Calculations on the reaction Rh(CH2CHCHCH2)(Cp)* + O* → Rh(cyclo[CCHCHCHCH])(CH2CHCHCH2)* + OH* on Rh(111) precovered with 10.2 O per nm² (1.57 nm² cell) with harmonic transition-state theory on rev-vdW-DF2 (remark: this method missed its lab check on clean surfaces' barriers; an adsorbate's ring lies on the surface, and has nearly left its metal; the barrier may be too high, as the path starts above the reactants' lowest state; may be too fast, as any rise to the separated fragments isn't counted) yield a log10 of the forward rate constant in s⁻¹ (200 °C, per site at unit coverages) of -2.3, a log10 of the forward rate constant in s⁻¹ (300 °C, per site at unit coverages) of 0.6 and a log10 of the forward rate constant in s⁻¹ (400 °C, per site at unit coverages) of 2.6.
With harmonic transition-state theory on RPBE//rev-vdW-DF2, we obtain for CHCCCHCCHO* + O* → CHCCCHCCO* + OH* on Ir(100) (remark: close to its periodic image, so may depend on the cell's size) a log10 of the forward rate constant in s⁻¹ (200 °C, per site at unit coverages) of 1.0, a log10 of the forward rate constant in s⁻¹ (300 °C, per site at unit coverages) of 3.3, a log10 of the forward rate constant in s⁻¹ (400 °C, per site at unit coverages) of 4.9 and a log10 of the backward rate constant in s⁻¹ (300 °C, per site at unit coverages) of -1.1.
With harmonic transition-state theory on RPBE//rev-vdW-DF2, we obtain for SiBrCH3(a) → CH3(a) + SiBr(a) on the molybdenum (110) surface a log10 of the forward rate constant in s⁻¹ (200 °C) of 8.8, a log10 of the forward rate constant in s⁻¹ (300 °C) of 9.6 and a log10 of the forward rate constant in s⁻¹ (400 °C) of 10.1.
Calculations on *CH2NHC → *CHNHC + *H on the Co/Si-terminated CoSi2(110) facet with harmonic transition-state theory on RPBE//rev-vdW-DF2 yield a log10 of the forward rate constant in s⁻¹ (200 °C) of 6.8, a log10 of the forward rate constant in s⁻¹ (300 °C) of 7.9, a log10 of the forward rate constant in s⁻¹ (400 °C) of 8.7 and a log10 of the backward rate constant in s⁻¹ (300 °C, per site at unit coverages) of 8.8.
Calculations on the step NH3* + O* -> NH2* + OH* over Sc/Si-terminated ScSi(010), axes c < a < b with harmonic transition-state theory on RPBE//rev-vdW-DF2 (remark: a lower minimum lies just before the saddle) yield a log10 of the forward rate constant in s⁻¹ (200 °C, per site at unit coverages) of 8.2, a log10 of the forward rate constant in s⁻¹ (300 °C, per site at unit coverages) of 8.8 and a log10 of the forward rate constant in s⁻¹ (400 °C, per site at unit coverages) of 9.2.
Calculations on *CH2C(CH)CH2 → *CH2C(C)CH2 + *H on the Al/Ru-terminated RuAl(110) facet with harmonic transition-state theory on rev-vdW-DF2 (remark: this method missed its lab check on barriers) yield a log10 of the forward rate constant in s⁻¹ (200 °C) of 7.7, a log10 of the forward rate constant in s⁻¹ (300 °C) of 8.6, a log10 of the forward rate constant in s⁻¹ (400 °C) of 9.3 and a log10 of the backward rate constant in s⁻¹ (300 °C, per site at unit coverages) of 7.1.
Calculations on the reaction Ru(CH2CHCHCH2)(PhEt)* → Ru(cyclo[C(CH2CH2)CHCHCHCHCH])(CH2CHCHCH2)* + H* on Ru(10-15) precovered with 11.8 H per nm² (1.69 nm² cell, PhEt: ethylbenzene) with harmonic transition-state theory on r2SCAN+rVV10//rev-vdW-DF2 (remark: the same calculation in rev-vdW-DF2 missed its lab check on clean surfaces' barriers; an adsorbate's ring lies on the surface, and has nearly left its metal; may be too fast, as any rise to the separated fragments isn't counted) yield a log10 of the forward rate constant in s⁻¹ (200 °C) of 1.4, a log10 of the forward rate constant in s⁻¹ (300 °C) of 3.2 and a log10 of the forward rate constant in s⁻¹ (400 °C) of 4.5.
Calculations on the reaction CH3N(CH3)CH2CHN(CH3)CH3* → CH3N(CH3)CHCH2* + N(CH3)2* on Al-terminated NiAl(100) with harmonic transition-state theory on r2SCAN+rVV10//rev-vdW-DF2 (remark: the same calculation in rev-vdW-DF2 missed its lab check on barriers) yield a log10 of the forward rate constant in s⁻¹ (200 °C) of 5.6, a log10 of the forward rate constant in s⁻¹ (300 °C) of 7.1, a log10 of the forward rate constant in s⁻¹ (400 °C) of 8.1 and a log10 of the backward rate constant in s⁻¹ (300 °C, per site at unit coverages) of -8.4.
With harmonic transition-state theory on RPBE//rev-vdW-DF2, we obtain for dissociation of adsorbed SiF3CH3 into adsorbed CH3 and SiF3 on Si/Ti-terminated C54-TiSi2(131) (axis setting a < b < c) (remark: DFT didn't follow the whole path) a log10 of the forward rate constant in s⁻¹ (200 °C) of -3.3, a log10 of the forward rate constant in s⁻¹ (300 °C) of -0.8, a log10 of the forward rate constant in s⁻¹ (400 °C) of 1.0, a log10 of the backward rate constant in s⁻¹ (300 °C, per site at unit coverages) of 0.6 and a log10 of the reaction probability per collision from the gas (300 °C) of -15.5.
Calculations on chlorine transfer from cyclo[CH(SiCl3)CHCHCHCH]* to the mixed Mo–Si-terminated tetragonal MoSi2(110) surface, giving cyclo[CH(SiCl2)CHCHCHCH]* + Cl* with harmonic transition-state theory on RPBE//rev-vdW-DF2 (remark: the barrier may be far too high, as the path may not begin at the reactant's lowest pose; DFT didn't follow the whole path; the saddle is mainly another motion than the bond's breaking) yield a log10 of the forward rate constant in s⁻¹ (200 °C) of 0.4, a log10 of the forward rate constant in s⁻¹ (300 °C) of 2.4, a log10 of the forward rate constant in s⁻¹ (400 °C) of 3.9, a log10 of the backward rate constant in s⁻¹ (300 °C, per site at unit coverages) of -5.4 and a log10 of the reaction probability per collision from the gas (300 °C) of -14.7.
With harmonic transition-state theory on rev-vdW-DF2, we obtain for the reaction SiHF* → SiF* + H* on Ni/Si-terminated NiSi(010) (axes b < a < c) (remark: this method missed its lab check on barriers) a log10 of the forward rate constant in s⁻¹ (200 °C) of 10.3, a log10 of the forward rate constant in s⁻¹ (300 °C) of 10.9, a log10 of the forward rate constant in s⁻¹ (400 °C) of 11.3 and a log10 of the backward rate constant in s⁻¹ (300 °C, per site at unit coverages) of 7.9.
Calculations on the elementary step AlH3Cl* + * → AlH2Cl* + H* on Ni2Al3(10-11) with Al termination with harmonic transition-state theory on optB88-vdW//rev-vdW-DF2 (remark: the same calculation in rev-vdW-DF2 missed its lab check on barriers) yield a log10 of the forward rate constant in s⁻¹ (200 °C) of 10.2, a log10 of the forward rate constant in s⁻¹ (300 °C) of 10.9, a log10 of the forward rate constant in s⁻¹ (400 °C) of 11.3 and a log10 of the backward rate constant in s⁻¹ (300 °C, per site at unit coverages) of 8.3.
Calculations on the reaction CHCCHCCF2* → CCCHCCF2* + H* on Al/Cu-terminated θ-CuAl2(101) with harmonic transition-state theory on RPBE//rev-vdW-DF2 (remark: the surface itself rearranges) yield a log10 of the forward rate constant in s⁻¹ (200 °C) of 1.1, a log10 of the forward rate constant in s⁻¹ (300 °C) of 3.3, a log10 of the forward rate constant in s⁻¹ (400 °C) of 4.9, a log10 of the backward rate constant in s⁻¹ (300 °C, per site at unit coverages) of 3.7 and a log10 of the reaction probability per collision from the gas (300 °C) of -1.4.
Calculations on the reaction Hf(cyclo[CCHCHCHCH])(NH)* → Hf(cyclo[CCHCHCHCH])* + NH* on Hf/N-terminated HfN(100) with harmonic transition-state theory on rev-vdW-DF2 (remark: this method missed its lab check on barriers) yield a log10 of the forward rate constant in s⁻¹ (200 °C) of -12.7, a log10 of the forward rate constant in s⁻¹ (300 °C) of -8.3, a log10 of the forward rate constant in s⁻¹ (400 °C) of -5.3 and a log10 of the backward rate constant in s⁻¹ (300 °C, per site at unit coverages) of 9.6.